ZrTiSe4 [I-4m2] by revPBE -> electronic DOS in a window of about ±0.2 eV centered on the Fermi energy 0.226 states/eV per atom
La2O2Se [P-3m1] by PBE (remark: without LO-TO splitting) -> highest-frequency Γ mode without LO–TO splitting 374 1/cm